First-principles data

Formula & Case & Theory & Remark & Lower bound on the transition state's imaginary frequency [cm-1] \\
\hline
amorphous SiO₂ surface with 4.1 fluorine atoms per square nanometer & etch step (*O)SiF3 + CF2(g) → SiF3-CF2-*O (CF2 inserting into the Si-O back bond; once the site has reacted with 1 HF), at a site with one Si that starts bonded to F at 1.56, F at 1.57, F at 1.57 and O at 1.61 Å, whose 1.61 Å bond breaks, 1.45 nm² cell & r²SCAN+rVV10 & one patch of a glass that a learned potential made; one site of one small amorphous model; the surface is metastable, as it has a lower form; so low a frequency is only rough & 35 \\
(2×1)-reconstructed Si(001) slab with the remaining surface sites capped by H atoms & reaction SiH2Br2(g) → SiH2Br* + Br* (dissociative adsorption) at the two atoms of one dimer (bare Si and bare Si), cell area 2.36 nm² & r²SCAN+rVV10 & so low a frequency is only rough & 47 \\
(0001) surface of β-Si₃N₄ terminated by NH₂ (6.0 nm⁻²) and NH (6.0 nm⁻²) & etch step (*N)2(*NH)Si(SH) + HF(g) + H2O(g) → (*N)2(*NH)SiF + H2O(g) + H2S(g) (HF replacing SH, with H2O as the proton's relay), cell area 1.50 nm² & r²SCAN+rVV10 & so low a frequency is only rough & 87 \\